Computed values

r2SCAN+rVV10//rev-vdW-DF2 gives Rh(CH2CHCCH2)Cp adsorbed on Rh(111) (remark: the same calculation in rev-vdW-DF2 missed its lab check; the slab's lower magnetic state isn't used) a formation energy with Rh(s), CH4(g) and H2(g) as reference states of 8.83 eV.
r2SCAN+rVV10 + spin-orbit coupling gives substrate-free 1L 2H-MoTe2 containing an intralayer Ti interstitial (remark: its spin or shape changed in this method; such values missed their lab check) a (+/0) CTL above the VBM of -0.20 eV, a (+/0) CTL below the CBM of 1.24 eV and a (+1/0) charge transition level relative to the vacuum level of -5.14 eV.